We ran hybrid DFT (HSE06) on substitutional C in diamond-cubic Ge (remark: shallow levels aren't counted) and found that its only stable charge is 0 e.
We ran hybrid DFT (HSE06) on Al replacing Ga next to Li in an interstitial position in wurtzite GaN [P63mc] (remark: shallow levels aren't counted) and found that its only stable charge is 1 e.